- GeSnTe2 (No. 160): r2SCAN+rVV10 per-axis rms displacement of Sn atoms from equilibrium at 0 K 0.045 angstrom, per-axis rms displacement of Ge atoms from equilibrium at 0 K 0.050 angstrom, per-axis rms displacement of Te atoms from equilibrium at 0 K 0.043 angstrom
- Mn4N12OP6 (No. 217): r²SCAN per-axis rms displacement of Mn atoms from equilibrium at 0 K 0.044 angstrom, per-axis rms displacement of P atoms from equilibrium at 0 K 0.037 angstrom, per-axis rms displacement of O atoms from equilibrium at 0 K 0.056 angstrom, per-axis rms displacement of N atoms from equilibrium at 0 K 0.051 angstrom
- Cu2CdGeTe2Se2 (Fmm2): r2SCAN+rVV10 per-axis rms displacement of Cu atoms from equilibrium at 0 K 0.054 angstrom, per-axis rms displacement of Cd atoms from equilibrium at 0 K 0.047 angstrom, per-axis rms displacement of Ge atoms from equilibrium at 0 K 0.042 angstrom, per-axis rms displacement of Te atoms from equilibrium at 0 K 0.040 angstrom, per-axis rms displacement of Se atoms from equilibrium at 0 K 0.044 angstrom
- Mn6OF11 (C2): r2SCAN+U per-axis rms displacement of Mn atoms from equilibrium at 0 K 0.045 angstrom, per-axis rms displacement of O atoms from equilibrium at 0 K 0.066 angstrom, per-axis rms displacement of F atoms from equilibrium at 0 K 0.067 angstrom
- InMg2O6Ta (No. 146): r²SCAN per-axis rms displacement of Mg atoms from equilibrium at 0 K 0.049 angstrom, per-axis rms displacement of In atoms from equilibrium at 0 K 0.032 angstrom, per-axis rms displacement of Ta atoms from equilibrium at 0 K 0.027 angstrom, per-axis rms displacement of O atoms from equilibrium at 0 K 0.053 angstrom
- tungsten tetrabromide oxide (No. 79): r2SCAN+rVV10 per-axis rms displacement of W atoms from equilibrium at 0 K 0.033 angstrom, per-axis rms displacement of O atoms from equilibrium at 0 K 0.058 angstrom, per-axis rms displacement of Br atoms from equilibrium at 0 K 0.050 angstrom
- CoMn2Sb (No. 44): r²SCAN per-axis rms displacement of Mn atoms from equilibrium at 0 K 0.046 angstrom, per-axis rms displacement of Co atoms from equilibrium at 0 K 0.054 angstrom, per-axis rms displacement of Sb atoms from equilibrium at 0 K 0.036 angstrom
- BaBi2Ga2O7 (No. 5): r²SCAN per-axis rms displacement of Ba atoms from equilibrium at 0 K 0.041 angstrom, per-axis rms displacement of Bi atoms from equilibrium at 0 K 0.035 angstrom, per-axis rms displacement of Ga atoms from equilibrium at 0 K 0.041 angstrom, per-axis rms displacement of O atoms from equilibrium at 0 K 0.065 angstrom
- Cd4BeS5 (I-4): r²SCAN per-axis rms displacement of Cd atoms from equilibrium at 0 K 0.045 angstrom, per-axis rms displacement of Be atoms from equilibrium at 0 K 0.070 angstrom, per-axis rms displacement of S atoms from equilibrium at 0 K 0.052 angstrom